First-principles data

At the mBJ level, gamma-HMnO2 in P21/c (remark: doubtful: the k-points may have missed a band edge, or a crossing of bands) shows a computed E<sub>gap</sub> of 2.15 eV.

At the GGA-PBEsol level, rock salt NaH (biaxially strained by +1% in the (001) plane) shows a computed E<sub>gap</sub> of 3.53 eV.

When unstrained LaAlO3 (amorphous) is measured, the band gap is 5.6 eV. At the TPSS level, LaAlO3 in I4/mcm (+1% uniaxial strain along [001]) shows a computed E<sub>gap</sub> of 3.41 eV.

At the GW (G0W0 from PBE) level, PbTiO2S in P4mm shows a computed E<sub>gap</sub> of 2.37 eV.

At the r²SCAN level, Al2B2N3As in Amm2 shows a computed E<sub>gap</sub> of 0.00 eV.

According to r2SCAN+rVV10, hexagonal TaMoTe<sub>4</sub> in P-6m2 (biaxially strained by -2.4% in the (0001) plane) has a computed E<sub>gap</sub> of 0.00 eV.

In the lab, unstrained VO2 (phase not stated) shows a band gap of 0.6 eV (insulating phase). According to r²SCAN, VO2 in P42/mnm (on the lattice of NbO2) has a computed E<sub>gap</sub> of 0.00 eV.

According to GLLB-SC, hexagonal PbSi<sub>4</sub>C<sub>7</sub> in P-6 (P = 1 GPa) has a computed E<sub>gap</sub> of 1.05 eV.